First-principles data

Compound & Case & Theory & Remark & Spin-up specific resistance [fΩ m²] & Spin-down areal resistance [fΩ m²] \\
\hline
CsCl-type RuAl(110) with 28.6 O/nm² at its interface with another CsCl-type RuAl(110) & written bottom/top, parallel close-packed rows & r²SCAN + Landauer transport & this method missed its lab check on sharp joins of pure metals; an idealized interface; tunneling, so only an order of magnitude; a lower structure may exist & 612 & 573 \\
manganese replacing molybdenum at a (112)[1$\bar{1}$0] symmetrical tilt boundary in C11b MoSi$_2$ & boundary loaded with 2.44 solute atoms per nm² & r²SCAN + Landauer transport & this method missed its lab check on pure metals' clean boundaries; what a magnetic solute adds depends strongly on the functional; the functionals differ on the solute's moment; may not be converged; sensitive to the cell, as the crystal has few channels & 74.4 & 31.9 \\
Mn segregated to the Σ7 (21$\bar{3}$0)[0001] symmetric tilt GB in hexagonal close-packed Ru & taking the place of ruthenium atoms, 1.64 solute atoms per square nanometre & LDA + Landauer transport & the same calculation in r2SCAN missed its lab check on pure metals' clean boundaries; what a magnetic solute adds depends strongly on the functional; may not be converged & 1.37 & 1.34 \\
(33$\bar{6}$2) twin interface in WC-type TaN & - & r²SCAN + Landauer transport & this method missed its lab check on pure metals' clean boundaries; sensitive to the cell, as the crystal has few channels & 114 & 94.9 \\
the bcc Mo(110) / 45.2 O atoms per nm² / fcc Cu(111) junction & listed from the bottom up, matched at 11:14 surface cells, strained by up to 1.7%, each crystal's close-packed rows turned from the last one's by 4° & r²SCAN + Landauer transport & this method missed its lab check on sharp joins of pure metals; an idealized interface; a lower structure may exist & 199 & 29.5 \\
Co-doped Σ13 (431)[$\bar{1}$11] symmetric tilt GB in fcc Cu & taking the place of copper atoms, 3.07 solute atoms per square nanometre & r²SCAN + Landauer transport & this method missed its lab check on pure metals' clean boundaries; the functionals differ widely on the added resistance; what a magnetic solute adds depends strongly on the functional; may not be converged & 0.303 & 0.521 \\
Mn at the Σ3 (112)[1-10] symmetric tilt grain boundary (coherent twin) in bcc Mo & substituting for Mo, 1.37 solute atoms per nm² & PBEsol + Landauer transport & the same calculation in r2SCAN missed its lab check on pure metals' clean boundaries; the functionals differ widely on the added resistance; what a magnetic solute adds depends strongly on the functional; the functionals differ on the solute's moment; may not be converged & 1.39 & 1.32 \\
NiAl (CsCl structure) Σ3 (111)[1$\bar{1}$0] STGB containing Mn substituted for Al & boundary loaded with 3.52 solute atoms per nm² & r²SCAN + Landauer transport & this method missed its lab check on pure metals' clean boundaries; what a magnetic solute adds depends strongly on the functional; may not be converged & 1.50 & 2.49 \\
the CsCl-type NiAl(110) / about 10 Å of melt-quenched Ti3SiN4 / CsCl-type NiAl(110) junction & the lowest in energy of 3 small samples, listed from the bottom up, close-packed rows parallel & PBEsol + Landauer transport & the same calculation in r2SCAN missed its lab check on sharp joins of pure metals; a learned potential made the glass; its magnetic state is unsure & 9.93 & 9.93 \\
Σ29 (520)[001] symmetric tilt grain boundary in fluorite CoSi2 & - & r²SCAN + Landauer transport & this method missed its lab check on pure metals' clean boundaries & 4.40 & 4.31 \\
(22$\bar{4}$1)[1$\bar{1}$00] symmetric tilt grain boundary of hcp Ti & - & LDA + Landauer transport & the same calculation in r2SCAN missed its lab check; its magnetic state is unsure & 1.88 & 1.88 \\
Co-decorated Σ11 (113)[1$\bar{1}$0] STGB of FCC Ir & taking the place of iridium atoms, 2.72 solute atoms per square nanometre & LDA + Landauer transport & the same calculation in r2SCAN missed its lab check on pure metals' clean boundaries; the functionals differ widely on the added resistance; what a magnetic solute adds depends strongly on the functional; may not be converged & 0.679 & 0.584 \\
Ti on the Al site at the Σ5 (210)[001] symmetric tilt grain boundary of L1_2 Al$_3$Sc & boundary loaded with 0.89 solute atoms per nm² & r²SCAN + Landauer transport & this method missed its lab check on pure metals' clean boundaries; what a magnetic solute adds depends strongly on the functional; the functionals differ on the solute's moment; may not be converged & 3.87 & 3.76 \\
Mn replacing Ni at a (110) twin boundary in NiSi (MnP-type) & boundary loaded with 1.47 solute atoms per nm² & PBEsol + Landauer transport & the same calculation in r2SCAN missed its lab check on pure metals' clean boundaries; the functionals differ widely on the added resistance; what a magnetic solute adds depends strongly on the functional; the functionals differ on the solute's moment; may not be converged & 2.83 & 3.00 \\
Os$_2$Al$_3$-type Ru$_2$Al$_3$(110) with 8 F/nm² at its interface with another Os$_2$Al$_3$-type Ru$_2$Al$_3$(110) & written bottom/top, parallel close-packed rows & LDA + Landauer transport & the same calculation in r2SCAN missed its lab check on sharp joins of pure metals; an idealized interface; its magnetic state is unsure; a lower structure may exist & 8.30 & 7.89 \\
the Σ9 (114)[1-10] symmetric tilt grain boundary in rock-salt ZrN & - & PBEsol + Landauer transport & the same calculation in r2SCAN missed its lab check on pure metals' clean boundaries; its magnetic state is unsure & 5.01 & 5.14 \\
hcp Ru(0001) / L10 TiAl(101) junction & ordered bottom → top, 4:2 lateral supercell, strained ≤2.7%, close-packed directions in parallel & LDA + Landauer transport & the same calculation in r2SCAN missed its lab check on sharp joins of pure metals; an idealized interface; its magnetic state is unsure & 2.01 & 2.01 \\
heterophase boundary joining fcc Rh(111) to B20-structured CoSi(001) & stack order bottom → top, 15:5 coincidence-lattice match, strained by at most 1.6%, twist angle 3° between consecutive crystals' close-packed rows & LDA + Landauer transport & the same calculation in r2SCAN missed its lab check on sharp joins of pure metals; an idealized interface; sensitive to the cell, as the crystal has few channels; its magnetic state is unsure & 33.0 & 33.0 \\
Co at the Σ5 (310)[001] symmetric tilt grain boundary of Rh (fcc) & taking the place of rhodium atoms, 1.09 solute atoms per square nanometre & PBEsol + Landauer transport & the same calculation in r2SCAN missed its lab check on pure metals' clean boundaries; what a magnetic solute adds depends strongly on the functional; may not be converged & 1.07 & 1.08 \\
the (21-31) twin boundary in AlB2-type TiB2 & - & LDA + Landauer transport & the same calculation in r2SCAN missed its lab check on pure metals' clean boundaries; its magnetic state is unsure & 9.61 & 9.61 \\
bcc-W(110)/B20-CoSi(001) heterointerface & stack order bottom → top, 8:3 coincidence-lattice match, strained by at most 1.9%, twist angle 10° between consecutive crystals' close-packed rows & r²SCAN + Landauer transport & this method missed its lab check on sharp joins of pure metals; an idealized interface; sensitive to the cell, as the crystal has few channels & 52.0 & 56.4 \\
Σ9 (114)[1-10] symmetric tilt grain boundary in rock-salt HfN & - & r²SCAN + Landauer transport & this method missed its lab check on pure metals' clean boundaries; may not be converged & 4.76 & 4.93 \\
D022 Al3Ti(112) / 7.3 F atoms per nm² / D022 Al3Ti(112) junction & listed bottom first, close-packed rows parallel across the junction, the two leads twinned & r²SCAN + Landauer transport & this method missed its lab check on sharp joins of pure metals; an idealized interface; a lower structure may exist & 5.68 & 5.78 \\
bcc Mo(110) / 45.5 O atoms per nm² / hcp Ru(0001) junction & stack order bottom → top, 14:15 coincidence-lattice match, strained by at most 1.4%, twist angle 11° between consecutive crystals' close-packed rows & r²SCAN + Landauer transport & this method missed its lab check on sharp joins of pure metals; an idealized interface; a lower structure may exist & 23.5 & 23.9 \\
pair of B20-CoSi(001) leads joined through 7.8 × 10¹⁴ atoms cm⁻² of fluorine & written bottom/top, parallel close-packed rows & LDA + Landauer transport & the same calculation in r2SCAN missed its lab check on sharp joins of pure metals; an idealized interface; sensitive to the cell, as the crystal has few channels; its magnetic state is unsure & 118 & 86.3 \\
bcc-Mo(110)/B20-CoSi(001) heterointerface & stack order bottom → top, 8:3 coincidence-lattice match, strained by at most 2.2%, twist angle 10° between consecutive crystals' close-packed rows & PBEsol + Landauer transport & the same calculation in r2SCAN missed its lab check on sharp joins of pure metals; an idealized interface; sensitive to the cell, as the crystal has few channels; its magnetic state is unsure & 40.7 & 40.7 \\
hcp Ru(0001) / 7.2 O atoms per nm² / CsCl-type RuAl(110) junction & ordered bottom → top, 15:8 lateral supercell, strained ≤2%, close-packed directions in parallel & r²SCAN + Landauer transport & this method missed its lab check on sharp joins of pure metals; an idealized interface; a lower structure may exist & 3.65 & 3.62 \\
Mn substituting for Cu at the (211) twin boundary in θ-CuAl2 & boundary loaded with 1.36 solute atoms per nm² & LDA + Landauer transport & the same calculation in r2SCAN missed its lab check on pure metals' clean boundaries; may include another fault beside the boundary; what a magnetic solute adds depends strongly on the functional; the functionals differ on the solute's moment; may not be converged & 1.91 & 2.02 \\
(30$\bar{3}$2) twin interface in WC-type MoP & - & r²SCAN + Landauer transport & this method missed its lab check on pure metals' clean boundaries & 5.30 & 5.46 \\
bcc V(110)/fcc Cu(111) interface & stack order bottom → top, 5:6 coincidence-lattice match, strained by at most 1.9%, twist angle 19° between consecutive crystals' close-packed rows & PBEsol + Landauer transport & the same calculation in r2SCAN missed its lab check; an idealized interface; its magnetic state is unsure & 1.70 & 1.70 \\
the hcp Ti(0001) / bcc Mo(110) junction & listed from the bottom up, matched at 14:15 surface cells, strained by up to 0.7%, close-packed rows parallel & r²SCAN + Landauer transport & this method missed its lab check; an idealized interface; may not be converged & 4.35 & 5.10 \\
MnP-type NiSi(010) / 4 atomic planes of hcp Ti(0001) / MnP-type NiSi(010) junction & bottom layer first, near-coincidence cell with 1, 4 and 1 surface unit cells, strain no more than 3.4%, twist angles between neighbouring crystals' close-packed directions θ$_1$ = 13°, θ$_2$ = 13° & LDA + Landauer transport & the same calculation in r2SCAN missed its lab check on sharp joins of pure metals; an idealized interface; a layer is distorted or partly rebuilt; its magnetic state is unsure & 6.38 & 6.38 \\